Simulation summary

crystal	case	theory	Bader charge of Zr (ground state) [e]	Bader charge of Zr (with the core hole, counting its charge) [e]
bare ($\bar{1}$11) surface of monoclinic ZrO$_{2}$	surface Zr atom (bonded to 6 O and H; 0.9 Å below the adsorbate-free surface's top heavy atom) beside intact adsorbed SiH3(NiPr2), coverage 0.75 per nm²	r²SCAN on r²SCAN+rVV10 geometries	2.59	2.61